1. Pd$_{2}$CuZn$_{3}$ (P4/mmm): r²SCAN unscreened plasma energy of the conduction electrons 7.25 eV, lowest of the three principal unscreened plasma energies 7.12 eV, lowest bulk plasmon energy 12.65 eV, localized surface plasmon resonance quality factor −ε$_{1}$/ε$_{2}$ at 633 nm 1.8, absorptance averaged over the solar spectrum in the opaque limit 25 %, light transmittance τ$_{v}$ of a 10 nm layer 43 %
2. RuSbTe (P2$_{1}$): r²SCAN average Ru Bader charge -0.26 e, average Sb Bader charge 0.32 e, average Te Bader charge -0.06 e
3. Mg4In4Ga (I4/mmm): r²SCAN formation energy per atom -0.07 eV/atom
4. AgPd$_{4}$O$_{8}$ (R$\bar{3}$m): HSE06 calculated bandgap energy 0.00 eV